Simulation summary

Within rev-vdW-DF2, H atom adsorbed on Ru(0001) at a CN precoverage of 3.9 nm⁻² (1.02 nm² cell) is found to have a nearest-neighbour H_ads–Ru_surf distance of 1.84 Å.

Al migration by the vacancy mechanism in NbN (P-6m2) (on N's site, paired with a vacancy of N) was studied in PBEsol on r2SCAN geometries (remark: not checked against measurements), where its solute–vacancy binding energy (positive = attractive) equals 0.49 eV.

Within RPBE ΔSCF on r2SCAN+rVV10 geometries, a Cl atom (bonded to 3 Ir of the surface) of the adsorbed product of the step TaCl5 → TaCl4* + Cl* on clean Ir(111) (coverage 0.98 per nm²) (remark: its lab check passed, but had no case like this; the product may have lower forms) is found to have a Cl 2p3/2 core-level binding energy (CLBE, Fermi-level reference, aligned to one measured peak) of 198.80 eV.

Within r2SCAN-D4//ωB97X-D3(BJ), dissociative electron ionisation of an isolated SbBr3 molecule into SbBr2⁺, atomic bromine and 2 outgoing electrons (remark: not checked against measurements) is found to have a thermodynamic threshold energy at 0 K of 10.89 eV.